Computed values

We ran binary-encounter-Bethe (BEB) theory on G0W0 levels//ωB97X-D3(BJ) on gaseous Mo(N2) (name: (dinitrogen)molybdenum) (remark: not checked against measurements) and found that its σ_max (total electron-impact ionization) is 10.0 Å² and its E(σ_max) for electron-impact ionization is 66 eV. We ran PBEsol on antipolar orthorhombic (Pbca) Hf0.5Zr0.5O2 with Sr on 6.25% of the cation sites and compensating vacancies on 3.12% of the O sites (clamped to the polar phase's (111) plane at +2% biaxial strain, in its own lowest orientation, one quasi-random Hf15Zr15Sr2O62 cell) (remark: not checked against measurements) and found that its film energy relative to the polar orthorhombic phase (Pca2_1) film is -7.1 meV per formula unit.